Calculated properties

Formula, Case, Functional, Remark, Result
Ag in place of one Ti atom 2.2 Å below the TiN(100) surface, -, rev-vdW-DF2, "this method missed its lab check on pure metals; run without spin, though it may be magnetic", Ag-for-Ti substitution energy vs. solid silver and titanium 6.51 eV; energy change on moving the impurity to this site from an equivalent site 4.2 Å below the surface -0.39 eV
one hydrogen atom incorporated substitutionally on the silicon sublattice of TiSi2 (C54 phase) 2.8 Å below the Si/Ti-terminated (131) surface, "axes a < b < c, H sits at the side of the vacancy, whose formation is included", rev-vdW-DF2, "this method missed its lab check on pure metals; metastable, as a structure with a displaced host atom lies lower", "E_f(H_Si) with μ_H = ½ E(H2, g) and μ_Si from bulk Si 2.07 eV; energy change on moving the impurity to this site from an equivalent site 4.6 Å below the surface -0.08 eV"
substitutional Pt replacing one N atom at a depth of 4.8 Å beneath the N-terminated ε-TaN(10-11) surface, -, BEEF-vdW on rescaled rev-vdW-DF2 geometries, the same calculation in rev-vdW-DF2 missed its lab check on pure metals, "substitution energy E_sub, Pt on N site, μ_Pt = μ(bulk Pt), μ_N = μ(NH3, gas) − 3/2 μ(H2) 6.58 eV"
H in place of one Ru atom in the top plane of the Ru(10-10) surface, "H sits at the side of the vacancy, whose formation is included", rev-vdW-DF2, "this method missed its lab check on pure metals; metastable, as the impurity lies lower away from the site", "E_f(H_Ru) with μ_H = ½ E(H2, g) and μ_Ru from bulk Ru 0.57 eV; energy change on moving the impurity to this site from an equivalent site 4.6 Å below the surface -1.99 eV"